## PtAu2CrO6 [No. 10]
r²SCAN+U results
remark: the magnetic order is undecided
total magnetic moment per atom: 0.2 μ_B/atom

## Dy2Mn3Co7 [No. 164]
r²SCAN results
remark: 4f moments left out; the magnetic order is undecided
total magnetic moment per atom: 1.8 μ_B/atom

## MnGeSb2 [No. 122]
r²SCAN+rVV10 results
total magnetic moment per atom: 0.0 μ_B/atom

## Fe5CoP3 [Amm2]
r²SCAN results
total magnetic moment per atom: 0.9 μ_B/atom

## WFeSi [No. 40]
r²SCAN results
total magnetic moment per atom: 0.0 μ_B/atom

## LiGeTe2 [P2/m]
r²SCAN+rVV10 results
total magnetic moment per atom: 0.0 μ_B/atom

## BaPd2S4 [No. 11]
r²SCAN results
total magnetic moment per atom: 0.0 μ_B/atom

## SrMoSiO6 [No. 1]
r²SCAN results
total magnetic moment per atom: 0.0 μ_B/atom

## CuBe2 [No. 164]
r²SCAN results
total magnetic moment per atom: 0.0 μ_B/atom

## CaZr5C3 [No. 1]
r²SCAN results
remark: the magnetic order is undecided
total magnetic moment per atom: 0.0 μ_B/atom

## CsMnIO6 [No. 11]
r²SCAN+U results
remark: the magnetic order is undecided
total magnetic moment per atom: 0.3 μ_B/atom

## Bi6TcO12 [No. 2]
r²SCAN results
total magnetic moment per atom: 0.0 μ_B/atom